Simulation summary

HfO2/Zr interface
functional: r²SCAN
remark: a learned potential made the glass; this method failed a lab check: effective work function on HfO₂
effective work function: 3.50 eV

Al2O3/TaTc interface
functional: r²SCAN
remark: a learned potential made the glass; this method failed a lab check: effective work function on HfO₂
effective work function: 4.10 eV

HfO2/La interface
functional: r²SCAN
remark: a learned potential made the glass; this method failed a lab check: effective work function on HfO₂
effective work function: 3.22 eV

NbSb on amorphous SiO2
functional: r²SCAN
remark: a learned potential made the glass
effective work function: 4.43 eV
work function of the parted electrode: 4.53 eV
unrelaxed work of separation: 0.044 J/m²